{"formula": "CuSrBaAsO", "sg": "#6", "case": "Pm atomic arrangement with 64% mixed pairs", "xc": "HSE06", "volume [A^3/atom]": 23.1}
{"formula": "SnZrMoSe6", "sg": "P3m1", "xc": "rVV10", "N(E) within ~0.2 eV of E_F [states/eV per atom]": 0.300}